DFT results

1. Hf4ZrS8Te2 [C2/m], at 2 GPa: optB88-vdW computed band gap 0.00 eV
2. Fe₃Mn [Pmma, no. 51], uniaxial strain ∥ [100]: +1.5%: DFT-HSE06 computed band gap 0.00 eV
3. AlNaSiS₄ [I-4, no. 82]: DSH computed band gap 6.05 eV
4. Ba2NbO4 [I4/mmm]: BEEF-vdW computed band gap 0.00 eV
5. BiZnAg [C2/m, no. 12], -1.2% isotropic strain within the (010) plane: r²SCAN+SOC computed band gap 0.00 eV
6. MgCu2-type Mo₂Hf: WC computed band gap 0.00 eV; vs experiment: Mo2Hf (hP24 (Ni2Mn type), P63/mmc): band gap 0 eV (a metal, no gap)
7. C₁₄H₁₀ [P2₁, no. 4], at p = 3 GPa: r²SCANh computed band gap 3.26 eV
8. Ir₉MoV₂ [P4/mmm, no. 123]: DFT-HSE06 computed band gap 0.00 eV